First-principles data

According to r2SCAN, an O atom (bonded to 2 In and 1 Ga; 3.59 Å from the defect) at interstitial H (charge -1; as a hydroxyl; nearest metals Zn at 2.3 Å, Zn at 2.5 Å, Ga at 2.6 Å, Zn at 2.6 Å and Ga at 2.7 Å) in glassy InGaZnO4 (remark: such values missed their lab check; a learned potential made the glass; metals trap two of the electrons, and in HSE06 such forms are almost never as stable as charge +1) has a NQCC C_Q for ¹⁷O of 5.14 MHz and a quadrupolar asymmetry of 0.57.